With r2SCAN meta-GGA, we obtain for Y$_{11}$Pt$_4$Ga$_9$ (Cmmm) a ρλ along the worst axis of 43.1 ×10⁻¹⁶ Ω m².

Calculations on C$_{10}$H$_8$ClMnN$_3$O$_2$ (P$\bar{1}$) with r²SCAN+rVV10 yield a theoretical minimum vertical gap between the valence and conduction bands of 2.15 eV.